Simulation summary

## FrTi2Br7 (francium titanium bromide) (P21/m, #11)
r2SCAN+U+rVV10 shifted to the HSE06 gap results
refractive index at 589 nm (at 29° from a): 1.97
refractive index at 589 nm (at 31° from c): 2.11
refractive index at 589 nm (along b): 2.11

## CsLiAlSb2 (cesium lithium aluminum antimonide) (C2/m, #12)
r2SCAN+rVV10 results
volume: 31.2 Å³/atom

## intermetallic Ca3Mg4In4 (Immm, #71)
DFT-r2SCAN results
states at the Fermi level: 0.49 per eV per atom

## intermetallic LaPt2Zn4 (P42/mnm, #136)
DFT-r2SCAN results
interband ε2 (3 eV): 13
interband ε2 (5 eV): 6.1

## TbNiGe (terbium nickel germanide) (Pnma, #62)
DFT-r2SCAN results
bulk modulus: 111 GPa

## Sc2Rh5Sb (scandium rhodium antimonide) (Pbam, #55)
DFT-r2SCAN results
formation energy: -0.86 eV/atom

## bismuth iron chromium oxide (R3, #146)
r2SCAN+U results
effective density of valence states at 300 K: 9.9e+19 per cm³
distance to the next valence band of its spin: 0.19 eV
distance to the valence top of the other spin: 0.67 eV

## CeYTe6 (cerium yttrium telluride) (Amm2, #38)
r2SCAN+rVV10 results
nearest neighbours (Te–Te): 3.08 Å
nearest neighbours (Y–Te): 3.21 Å
nearest neighbours (Ce–Te): 3.22 Å

## YSe3 (yttrium selenide) (C2, #5)
r2SCAN+rVV10 shifted to the HSE06 gap results
computed onset above band gap: 0.42 eV
onset of direct absorption at 10 per μm: 2.38 eV
direct absorption at 589 nm: 2.6 per μm
efficiency of an ideal solar cell 0.5 μm thick by direct absorption: 18.0 %

## intermetallic VMoRhIr (Pmmm, #47)
DFT-r2SCAN results
colour CIELAB (L*): 85
colour CIELAB (a*): -1
colour CIELAB (b*): 0.00
colour CIELAB (C*): 1

## orthorhombic zinc silicon nitride
GW (G0W0 from r2SCAN) results
computed least direct gap: 5.55 eV
quasiparticle weight at valence top: 0.80
quasiparticle weight at conduction bottom: 0.83
computed band gap with spin-orbit coupling: 5.23 eV
computed least direct gap with spin-orbit coupling: 5.55 eV

## Ba2NiRhIn6 (R-3m)
DFT-r2SCAN results
states at the Fermi level per eV per atom of its element (Ba 5d): 0.20
states at the Fermi level per eV per atom of its element (Ni 3d): 0.23
states at the Fermi level per eV per atom of its element (Rh 4d): 0.27
states at the Fermi level per eV per atom of its element (In 5s): 0.039
states at the Fermi level per eV per atom of its element (In 5p): 0.18

## intermetallic NiRh2Pd2 (P-3m1, #164)
DFT-r2SCAN results
electrons per atom (filled shells, Ni 3d): 8.7
band centre from the Fermi level (filled shells, Ni 3d): -2.32 eV
electrons per atom (filled shells, Rh 4d): 8.1
band centre from the Fermi level (filled shells, Rh 4d): -2.90 eV
electrons per atom (filled shells, Pd 4d): 9.3
band centre from the Fermi level (filled shells, Pd 4d): -3.10 eV

## KGaZrBr6 (potassium gallium zirconium bromide) (P-31c, #163)
r2SCAN+rVV10 results
energy above hull: 56 meV/atom
cohesive energy: 3.53 eV/atom
density: 3.63 g/cm³

## Ir2ZrGe (iridium zirconium germanide) (Cmcm, #63)
DFT-r2SCAN results
elastic constant (C44): 62.0 GPa
elastic constant (C55): 107 GPa
elastic constant (C66): 114 GPa

## FrRb2Sb (francium rubidium antimonide) (Fm-3m, #225)
r2SCAN+rVV10 results
distance to the next valence band: 0.00 eV